Calculated properties

1. Li<sub>2</sub>AgAuS<sub>2</sub> in C2/m, no. 12: r2SCAN meta-GGA mean high-frequency relative permittivity 5.562, n<sub>avg</sub> (long-wavelength limit, mean over directions) 2.358
2. Ge2Si2C in R3m, +1.2% biaxial strain in the (0001) plane: r2SCAN meta-GGA V/N 17.3 Å³ per atom
3. Ta<sub>2</sub>Se in P4/nmm, no. 129: optB86b-vdW mean density of states in a window of roughly ±0.4 eV centred on E<sub>F</sub> 0.572 states/eV per atom
4. NaAg<sub>3</sub>HfS<sub>4</sub> in P-43m, no. 215: r2SCAN meta-GGA formation energy -0.90 eV atom⁻¹
5. TiAs<sub>2</sub>S<sub>6</sub> in R3, no. 146: PET-OMAD-S+D3(BJ) (machine-learned potential) formation energy -0.42 eV atom⁻¹
6. ordered Hf<sub>0.75</sub>Ti<sub>0.25</sub>O<sub>2</sub> in C2/m, no. 12, -1.6% biaxial strain in the (001) plane: AK13 mean high-frequency relative permittivity 4.783, n<sub>avg</sub> (long-wavelength limit, mean over directions) 2.187
7. Ba<sub>4</sub>N<sub>2</sub>HI in R-3m, no. 166, +0.75% uniaxial strain along [0001]: DFT-LDA calculated electronic band gap 1.08 eV
8. Ti2MoRu9 in P-3m1: r2SCAN meta-GGA frequency of the lowest Γ-point optical mode (negative values denote imaginary frequencies) 86.04 cm⁻¹